DFT results

[PBEsol on rescaled r²SCAN geometries (VASP)] GaAs in F4̄3m, no. 216, Te_As at the ESF on the (111) plane, charge +1, relative to its site in the bulk on the polar fault's lower-energy side (remark: not checked against measurements; uncertain by about 0.005 eV from the potential step across the fault): site energy at 1.2 Å from the fault center toward the cation face (cubic stacking) = -0.017 eV, site energy at 2.0 Å from the fault center toward the anion face (hexagonal stacking) = -0.033 eV
[HSE06 on r²SCAN geometries (VASP)] SiC in P6₃mc, no. 186, Ge_Si at the (0001) double Shockley stacking fault (2SSF) of type (6,2), 4H polytype, Zhdanov numbers counted towards the Si face, charge 0, relative to its hexagonal site in the bulk (remark: not checked against measurements): site energy at 0.9 Å from the fault center toward the anion face (cubic stacking) = 0.018 eV, site energy at 1.6 Å from the fault center toward the cation face (cubic stacking) = 0.018 eV
[r²SCAN (VASP)] Si in Fd3̄m, no. 227, interstitial nickel at a coherent (111) twin boundary, charge 0, relative to its lowest site in the bulk (remark: not checked against measurements): E_site at d = 0.0 Å from the fault center (next to 2 Si) = -0.347 eV, E_site at d = 1.4 Å from the fault center (next to 6 Si) = -0.123 eV, E_site at d = 3.0 Å from the fault center (next to 6 Si) = -0.020 eV, E_site at d = 6.4 Å from the fault center (next to 6 Si) = 0.002 eV, E_site at d = 9.0 Å from the fault center (next to 4 Si) = 0.118 eV, E_site at d = 9.4 Å from the fault center (next to 6 Si) = 0.009 eV
[r²SCAN (VASP)] Ge in Fd3̄m, no. 227, In_Ge at the ESF on the (111) plane, charge -1, relative to its site in the bulk (remark: not checked against measurements): site energy at 1.2 Å from the fault center (cubic stacking) = 0.004 eV, relative energy of the site with local hexagonal stacking at a distance of 2.0 Å from the middle of the fault = -0.022 eV, relative energy of the site with local hexagonal stacking at a distance of 4.5 Å from the middle of the fault = -0.026 eV, site energy at 5.3 Å from the fault center (cubic stacking) = -0.003 eV, site energy at 8.6 Å from the fault center (cubic stacking) = 0.004 eV
[PBEsol on rescaled r²SCAN geometries (VASP)] GaP in F-43m, P vacancy at the antiphase boundary on (110), after sliding sideways from the ideal structure, charge +1, relative to its site in the bulk (remark: not checked against measurements; the reference site may not be converged): E_seg (1.0 Å from the fault midplane, coordinated by 1 P + 3 Ga) = -0.661 eV, E_site at d = 2.9 Å from the fault center (next to 4 Ga) = -0.374 eV
[RPBE on rescaled r²SCAN geometries (VASP)] Al in Fm-3m, Zr on Al's site at the coherent twin boundary on (111), relative to its site in the bulk (remark: not checked against measurements; the reference site may not be converged): relative energy of the site with local hexagonal stacking at a distance of 0.0 Å from the middle of the fault = -0.058 eV, site energy at 2.3 Å from the fault center (cubic stacking) = 0.025 eV
[HSE06 on r²SCAN geometries (VASP)] InP in F4̄3m, no. 216, Bi solute atom at an P lattice site, coherent TB on (111),, a rotation twin, charge 0, relative to its site in the bulk (remark: not checked against measurements): E_site at d = 1.3 Å from the fault center (cation-face side, hexagonal layer) = -0.006 eV, site energy at 2.1 Å from the fault center toward the anion face (cubic stacking) = 0.001 eV